Calculated properties

Ir7Nb5 (#25), +3.6% biaxial strain in the (001) plane, other dimensions held by DFT-LDA => D(E) averaged from about 0.4 eV below to about 0.4 eV above EF 0.909 states/eV per atom
IrRbCs2O6 (#225) by DFT-LDA => calculated Eg^dir 0.474 eV
carbon disulfide (#60) by rev-vdW-DF2 => hole effective mass mh* harmonically averaged over directions 1.137 mₑ
GaAl2Ir3Sr3Ba3 (#8), +1.6% uniaxial strain along [010] by HSEsol => cell volume per atom 34 Å³ per atom
ZrBaN2 (#166), -1.6% biaxial strain in the (10-10) plane by MACE-MPA-0 (machine-learned potential) => cell volume per atom 16 Å³ per atom
Al6NiIrTi4 (#44) by HSE => heat of formation -0.6 eV atom⁻¹
GaPu (#166) by DFT-LDA (remark: not the ground state; doubtful: it relaxed to a cell whose proportions differ from the given one's by over 8%; without LO-TO splitting) => maximum zone-center phonon frequency (no LO-TO splitting) 173 cm⁻¹
post-aragonite calcium carbonate, at 4 GPa by GGA-PBEsol => calculated Eg^dir 4.392 eV